First-principles data

compound	system	theory	remark	log₁₀ of the reaction probability per gas-surface collision at 300 °C, without blocking by the layer
decomposition of surface-bound MoCl5 to surface-bound MoCl4 and Cl on Mo(110) with 3.6 coadsorbed CH3 per nm²	periodic surface cell of 1.12 square nanometres	harmonic transition-state theory on rev-vdW-DF2	this method missed its lab check on clean surfaces' barriers; the saddle has no imaginary mode on a rigid slab; the layer rearranges into a higher form than its reference, and a lower one may exist; may be too fast, as any rise to the separated fragments isn't counted	0.0